DFT results

At the vdW-DF3-opt2 level, rhombohedral LaOF shows a computed band-gap energy of 4.17 eV.
At the HSE06 level, In2SeS2 (space group I4_1md) shows a computed band-gap energy of 2.71 eV.
At the r2SCAN level, InPt5Si (space group P4/mmm) shows a computed band-gap energy of 0.00 eV.
According to HSE06, GaCd2AgS4 (space group Pmn2_1) has a computed band-gap energy of 2.23 eV. In the lab, GaCd2AgS4 (Pmn21) shows an optical gap of 2.15 eV (orthorhombic, 300 K).
At the r²SCAN+rVV10 level, Ag2SeO4 (space group Fddd) shows a computed band-gap energy of 0.72 eV.
According to HSE06, HfGe2F8 (space group C2/m) has a computed band-gap energy of 6.18 eV.
At the HSE06 level, Zr12CoCa7O32 (space group Cm) shows a computed band-gap energy of 4.93 eV.
At the HSE06+D3 level, AlInNa2Te4 (space group I-4) shows a computed band-gap energy of 2.57 eV.